Computed values

Crystal  Space group  Method  Result
NiTbBC  P4/nmm  r2SCAN meta-GGA  plasma frequency 3.42 eV; rms Fermi velocity 5.72 ×10⁵ m/s; resistivity times mean free path 26.1 ×10⁻¹⁶ Ω m²; lowest plasma frequency 3.28 eV; highest plasma frequency 3.49 eV; resistivity times mean free path along best axis 26.1 ×10⁻¹⁶ Ω m²
Pd8Zn2Se  P4/mmm  r2SCAN meta-GGA  plasma frequency 4.07 eV; rms Fermi velocity 3.95 ×10⁵ m/s; resistivity times mean free path 14.1 ×10⁻¹⁶ Ω m²; lowest plasma frequency 4.02 eV; highest plasma frequency 4.10 eV; resistivity times mean free path along best axis 13.4 ×10⁻¹⁶ Ω m²
IrSc₂Y  Cmcm  r2SCAN meta-GGA  plasma frequency 2.19 eV; rms Fermi velocity 1.92 ×10⁵ m/s; resistivity times mean free path 21.8 ×10⁻¹⁶ Ω m²; lowest plasma frequency 1.96 eV; highest plasma frequency 2.42 eV; resistivity times mean free path along best axis 17.9 ×10⁻¹⁶ Ω m²
Zn₅Pd  Pmmn  r2SCAN meta-GGA  plasma frequency 8.00 eV; rms Fermi velocity 12.2 ×10⁵ m/s; resistivity times mean free path 9.65 ×10⁻¹⁶ Ω m²; lowest plasma frequency 7.53 eV; highest plasma frequency 8.48 eV; resistivity times mean free path along best axis 8.87 ×10⁻¹⁶ Ω m²
TaUN₂  Pnma  r2SCAN meta-GGA  plasma frequency 1.81 eV; rms Fermi velocity 1.96 ×10⁵ m/s; resistivity times mean free path 31.7 ×10⁻¹⁶ Ω m²; lowest plasma frequency 1.47 eV; highest plasma frequency 2.30 eV; resistivity times mean free path along best axis 20.5 ×10⁻¹⁶ Ω m²
AlIr₂HfLa  I4̄m2  r2SCAN meta-GGA  plasma frequency 3.70 eV; rms Fermi velocity 4.12 ×10⁵ m/s; resistivity times mean free path 15.9 ×10⁻¹⁶ Ω m²; lowest plasma frequency 3.02 eV; highest plasma frequency 3.99 eV; resistivity times mean free path along best axis 13.4 ×10⁻¹⁶ Ω m²
ZrRhPdPt  Pmmm  r2SCAN meta-GGA  plasma frequency 4.26 eV; rms Fermi velocity 3.56 ×10⁵ m/s; resistivity times mean free path 11.1 ×10⁻¹⁶ Ω m²; lowest plasma frequency 4.16 eV; highest plasma frequency 4.44 eV; resistivity times mean free path along best axis 9.23 ×10⁻¹⁶ Ω m²
CrMoB₂  I4₁md  r2SCAN meta-GGA  plasma frequency 2.63 eV; rms Fermi velocity 2.28 ×10⁵ m/s; resistivity times mean free path 17.5 ×10⁻¹⁶ Ω m²; lowest plasma frequency 2.59 eV; highest plasma frequency 2.71 eV; resistivity times mean free path along best axis 17.1 ×10⁻¹⁶ Ω m²
MoCrGa  I4mm  r2SCAN meta-GGA  plasma frequency 2.03 eV; rms Fermi velocity 2.71 ×10⁵ m/s; resistivity times mean free path 37.8 ×10⁻¹⁶ Ω m²; lowest plasma frequency 1.50 eV; highest plasma frequency 2.25 eV; resistivity times mean free path along best axis 33.2 ×10⁻¹⁶ Ω m²
NiPdRhS4  Imma  r2SCAN meta-GGA  plasma frequency 2.83 eV; rms Fermi velocity 3.24 ×10⁵ m/s; resistivity times mean free path 21.4 ×10⁻¹⁶ Ω m²; lowest plasma frequency 2.47 eV; highest plasma frequency 3.24 eV; resistivity times mean free path along best axis 16.5 ×10⁻¹⁶ Ω m²
Ga₂AuRhCa  P4/nmm  r2SCAN meta-GGA  plasma frequency 4.97 eV; rms Fermi velocity 6.19 ×10⁵ m/s; resistivity times mean free path 13.3 ×10⁻¹⁶ Ω m²; lowest plasma frequency 3.84 eV; highest plasma frequency 5.45 eV; resistivity times mean free path along best axis 11.1 ×10⁻¹⁶ Ω m²
SrCa6Ni2  Immm  r2SCAN meta-GGA  plasma frequency 2.15 eV; rms Fermi velocity 2.80 ×10⁵ m/s; resistivity times mean free path 32.0 ×10⁻¹⁶ Ω m²; lowest plasma frequency 2.07 eV; highest plasma frequency 2.28 eV; resistivity times mean free path along best axis 28.9 ×10⁻¹⁶ Ω m²
In₂CuSc₃  P4/mmm  r2SCAN meta-GGA  plasma frequency 3.40 eV; rms Fermi velocity 4.23 ×10⁵ m/s; resistivity times mean free path 19.1 ×10⁻¹⁶ Ω m²; lowest plasma frequency 1.65 eV; highest plasma frequency 3.99 eV; resistivity times mean free path along best axis 14.0 ×10⁻¹⁶ Ω m²
V2Co2Ir2ZnAl  P-4m2  r2SCAN meta-GGA  plasma frequency 2.13 eV; rms Fermi velocity 1.72 ×10⁵ m/s; resistivity times mean free path 20.0 ×10⁻¹⁶ Ω m²; lowest plasma frequency 1.75 eV; highest plasma frequency 2.30 eV; resistivity times mean free path along best axis 17.6 ×10⁻¹⁶ Ω m²
Y₄Ca₃S₈  C2/m  r2SCAN meta-GGA  plasma frequency 3.54 eV; rms Fermi velocity 7.11 ×10⁵ m/s; resistivity times mean free path 28.1 ×10⁻¹⁶ Ω m²; lowest plasma frequency 3.20 eV; highest plasma frequency 3.77 eV; resistivity times mean free path along best axis 25.5 ×10⁻¹⁶ Ω m²
AuPdHfMg  F4̄3m  r2SCAN meta-GGA  plasma frequency 5.99 eV; rms Fermi velocity 6.96 ×10⁵ m/s; resistivity times mean free path 9.81 ×10⁻¹⁶ Ω m²
Mg₁₇Ca₂  R3̄m  r2SCAN meta-GGA  plasma frequency 4.27 eV; rms Fermi velocity 6.21 ×10⁵ m/s; resistivity times mean free path 17.6 ×10⁻¹⁶ Ω m²; lowest plasma frequency 4.17 eV; highest plasma frequency 4.48 eV; resistivity times mean free path along best axis 16.1 ×10⁻¹⁶ Ω m²
Ga₂Rh₂Y  I4/mmm  r2SCAN meta-GGA  plasma frequency 5.09 eV; rms Fermi velocity 6.44 ×10⁵ m/s; resistivity times mean free path 13.2 ×10⁻¹⁶ Ω m²; lowest plasma frequency 4.48 eV; highest plasma frequency 6.14 eV; resistivity times mean free path along best axis 10.3 ×10⁻¹⁶ Ω m²
Ni5Cu  P4/mmm  r2SCAN meta-GGA  plasma frequency 6.64 eV; rms Fermi velocity 4.07 ×10⁵ m/s; resistivity times mean free path 6.11 ×10⁻¹⁶ Ω m²; lowest plasma frequency 6.45 eV; highest plasma frequency 6.74 eV; resistivity times mean free path along best axis 5.67 ×10⁻¹⁶ Ω m²
Bi₂HfBa  R3̄m  r2SCAN+rVV10  plasma frequency 2.17 eV; rms Fermi velocity 5.83 ×10⁵ m/s; resistivity times mean free path 62.7 ×10⁻¹⁶ Ω m²; lowest plasma frequency 1.93 eV; highest plasma frequency 2.28 eV; resistivity times mean free path along best axis 57.6 ×10⁻¹⁶ Ω m²
Zr2CoGa8  P4/mmm  r2SCAN meta-GGA  plasma frequency 4.96 eV; rms Fermi velocity 6.54 ×10⁵ m/s; resistivity times mean free path 14.0 ×10⁻¹⁶ Ω m²; lowest plasma frequency 3.31 eV; highest plasma frequency 5.61 eV; resistivity times mean free path along best axis 11.3 ×10⁻¹⁶ Ω m²
V₂MnTe₆  C2/m  r2SCAN+rVV10  plasma frequency 1.96 eV; rms Fermi velocity 2.92 ×10⁵ m/s; resistivity times mean free path 46.0 ×10⁻¹⁶ Ω m²; lowest plasma frequency 1.39 eV; highest plasma frequency 2.47 eV; resistivity times mean free path along best axis 27.6 ×10⁻¹⁶ Ω m²
Ga₄Sr₃  Immm  r2SCAN meta-GGA  plasma frequency 2.70 eV; rms Fermi velocity 3.61 ×10⁵ m/s; resistivity times mean free path 25.6 ×10⁻¹⁶ Ω m²; lowest plasma frequency 1.99 eV; highest plasma frequency 3.22 eV; resistivity times mean free path along best axis 18.0 ×10⁻¹⁶ Ω m²
Pt4AuIn  P21/m  r2SCAN meta-GGA  plasma frequency 5.04 eV; rms Fermi velocity 5.18 ×10⁵ m/s; resistivity times mean free path 10.7 ×10⁻¹⁶ Ω m²; lowest plasma frequency 4.51 eV; highest plasma frequency 5.46 eV; resistivity times mean free path along best axis 9.07 ×10⁻¹⁶ Ω m²
LaCaGe  P6̄2m  r2SCAN meta-GGA  plasma frequency 0.87 eV; rms Fermi velocity 2.13 ×10⁵ m/s; resistivity times mean free path 156 ×10⁻¹⁶ Ω m²; lowest plasma frequency 0.78 eV; highest plasma frequency 0.91 eV; resistivity times mean free path along best axis 150 ×10⁻¹⁶ Ω m²
ThB₂C  R3̄m  r2SCAN meta-GGA  plasma frequency 3.96 eV; rms Fermi velocity 6.92 ×10⁵ m/s; resistivity times mean free path 22.3 ×10⁻¹⁶ Ω m²; lowest plasma frequency 3.47 eV; highest plasma frequency 4.18 eV; resistivity times mean free path along best axis 20.1 ×10⁻¹⁶ Ω m²
Sc₂SiAs  Cmcm  r2SCAN meta-GGA  plasma frequency 2.86 eV; rms Fermi velocity 4.56 ×10⁵ m/s; resistivity times mean free path 28.3 ×10⁻¹⁶ Ω m²; lowest plasma frequency 2.31 eV; highest plasma frequency 3.63 eV; resistivity times mean free path along best axis 16.7 ×10⁻¹⁶ Ω m²
SnGaZn  I4mm  r2SCAN meta-GGA  plasma frequency 10.07 eV; rms Fermi velocity 14.5 ×10⁵ m/s; resistivity times mean free path 7.35 ×10⁻¹⁶ Ω m²; lowest plasma frequency 8.57 eV; highest plasma frequency 10.74 eV; resistivity times mean free path along best axis 6.59 ×10⁻¹⁶ Ω m²
Pd₅Ba₄As₅  Cmcm  r2SCAN meta-GGA  plasma frequency 2.91 eV; rms Fermi velocity 4.63 ×10⁵ m/s; resistivity times mean free path 29.8 ×10⁻¹⁶ Ω m²; lowest plasma frequency 2.07 eV; highest plasma frequency 4.02 eV; resistivity times mean free path along best axis 16.9 ×10⁻¹⁶ Ω m²
PtPd₂Y₃  P2₁/m  r2SCAN meta-GGA  plasma frequency 3.36 eV; rms Fermi velocity 3.98 ×10⁵ m/s; resistivity times mean free path 18.4 ×10⁻¹⁶ Ω m²; lowest plasma frequency 2.75 eV; highest plasma frequency 3.92 eV; resistivity times mean free path along best axis 14.0 ×10⁻¹⁶ Ω m²
Au₆Pt₆Sr  Immm  r2SCAN meta-GGA  plasma frequency 4.36 eV; rms Fermi velocity 5.04 ×10⁵ m/s; resistivity times mean free path 14.1 ×10⁻¹⁶ Ω m²; lowest plasma frequency 4.14 eV; highest plasma frequency 4.52 eV; resistivity times mean free path along best axis 13.2 ×10⁻¹⁶ Ω m²
AlGaAu₂La  I4̄m2  r2SCAN meta-GGA  plasma frequency 5.17 eV; rms Fermi velocity 6.96 ×10⁵ m/s; resistivity times mean free path 13.7 ×10⁻¹⁶ Ω m²; lowest plasma frequency 4.07 eV; highest plasma frequency 5.64 eV; resistivity times mean free path along best axis 11.6 ×10⁻¹⁶ Ω m²